Calculated properties

Q: What does r2SCAN+rVV10 give for Ni2Sb2S3Se3 (No. 146)?
A: The enthalpy of formation is -0.23 eV/atom.

Q: What does LDA give for InAlPAs (No. 160) (remark: without LO-TO splitting)?
A: The highest phonon wavenumber at q = 0 (without LO–TO splitting) is 384 1/cm.

Q: What does revPBE give for ZrPbSi2O8 (No. 47) (remark: doubtful: the gap is so narrow that the bands may be crossed or inverted)?
A: The calculated Eg (direct) is 0.084 eV.

Q: What does HSE06 give for Hf2Sn3O10 (No. 65)?
A: The calculated Eg (direct) is 3.884 eV.

Q: What does SevenNet-l3i5 (machine-learned potential) give for ZnIn2SnO6 (No. 148)?
A: The enthalpy of formation is -1.47 eV/atom.

Q: What does PBE give for matlockite PbFCl (remark: doubtful)?
A: The hole conductivity effective mass (directional harmonic mean) is 1.584 m0.

Q: What does PBE0 give for HgZnSe2 (No. 186) (with the lattice vectors of HgZnS2)?
A: The calculated bandgap is 1.51 eV.

Q: What does PBEsol give for In2Ga3N5 (No. 160) (-1% (0001) biaxial strain)?
A: The a-axis lattice constant is 3.280 Å, the cell parameter along the c axis is 41.19 Å, the volumetric mass density is 6.606 g/cc, the average distance from each atom to its closest neighbor is 1.986 Å, the shortest In nearest-neighbour distance is 2.088 Å and the d_max from In to its first coordination shell is 2.165 Å.

Task: estimate the WC result for BiRuO3 (No. 161) (+1.5% strain along [0001], no Poisson relaxation).
Answer: density of electronic states g(E) within roughly 0.2 eV on either side of the Fermi level 0.726 states/eV per atom

Task: estimate the PBE result for CuAu-ordered InGaP2 (+1.5% (001) biaxial strain).
Answer: calculated bandgap 0.69 eV
Measurements on unstrained InGaP2 (phase not stated) find a band gap of 1.8 eV.

Task: estimate the MACE-MPA-0 (machine-learned potential) result for Ba2SrSn3O9 (Cmmm).
Answer: frequency of the lowest Γ-point optical mode (negative values denote imaginary frequencies) 45.63 1/cm

Q: What does PBE+D3(BJ) give for Mo2V2S7Te (No. 156) (+2% biaxial strain parallel to (0001), zero out-of-plane strain)?
A: The average distance from each atom to its closest neighbor is 2.417 Å, the shortest Mo nearest-neighbour distance is 2.391 Å and the d_max from Mo to its first coordination shell is 2.424 Å.